CuLuSrSe3 (Cmcm, no. 63), Se-site Te (5-fold site), 1 in every 18 substituted
functional: AM05
remark: doubtful: it includes the strain energy of another functional's geometry
substitution energy E_sub: 0.91 eV